Within EAM (force field), PtMo2W in No. 131 (remark: without LO-TO splitting) is found to have a top zone-centre optical mode of 342 1/cm.
Mn2Ni3Y in No. 191 was studied in DFT-PBEsol (remark: without LO-TO splitting), where its top zone-centre optical mode equals 312 1/cm.
Within DFT-r2SCAN, Ag2V in No. 63 (remark: not the ground state; doubtful; without LO-TO splitting) is found to have a top zone-centre optical mode of 219 1/cm.
Within MACE-MPA-0 (machine-learned potential), Ag2Ni3Ba in No. 191 (remark: without LO-TO splitting) is found to have a top zone-centre optical mode of 205 1/cm.
Mg6S5Te in Cm was studied in DFT-PBEsol (remark: without LO-TO splitting), where its top zone-centre optical mode equals 375 1/cm.
ScPdCoGa in F-43m was studied in SevenNet-0 (machine-learned potential) (remark: not the ground state; without LO-TO splitting), where its top zone-centre optical mode equals 187 1/cm.
Within DFT-PBEsol, MoP2 in Cmc21 (+2% biaxial strain in the (100) plane, other dimensions held) (remark: without LO-TO splitting) is found to have a top zone-centre optical mode of 496 1/cm.
Zn3HgSeTe3 in No. 38 was studied in DFT-r2SCAN (remark: without LO-TO splitting), where its top zone-centre optical mode equals 177 1/cm.